Computed values

[r2SCAN] Lu0.7Hf0.3O1.65 on a GaN substrate (remark: a learned potential made the glass): density of the dielectric = 9.169 g cm⁻³, ε_inf (insulator) = 3.790
[r2SCAN] Zr0.7Ta0.3O2.15 on a Si3Ge substrate (remark: a learned potential made the glass; this method failed its lab check): density of the dielectric = 5.855 g cm⁻³, ε_inf (insulator) = 4.236
[r2SCAN] GaO1.09N0.27 on a GaN substrate (remark: a learned potential made the glass): density of the dielectric = 5.069 g cm⁻³, ε_inf (insulator) = 3.848
[r2SCAN] amorphous Zr0.7Si0.3O2 on monolayer WSe2 (remark: a learned potential made the glass; this method failed its lab check): density of the dielectric = 4.330 g cm⁻³, ε_inf (insulator) = 3.728
[r2SCAN] Al0.5Sn0.5O1.07N0.46 on a GaN substrate (remark: a learned potential made the glass): density of the dielectric = 4.866 g cm⁻³
[r2SCAN] Ge0.9Mg0.1O1.9 on a Ga2AsP substrate (remark: a learned potential made the glass; this method failed its lab check): density of the dielectric = 3.625 g cm⁻³, ε_inf (insulator) = 2.643
[r2SCAN] amorphous Zr0.9Si0.1O2 on GaN (remark: a learned potential made the glass): density of the dielectric = 4.915 g cm⁻³, ε_inf (insulator) = 4.237
[r2SCAN] BaSiO3 on a Si substrate (remark: a learned potential made the glass; this method failed its lab check): density of the dielectric = 3.955 g cm⁻³, ε_inf (insulator) = 2.656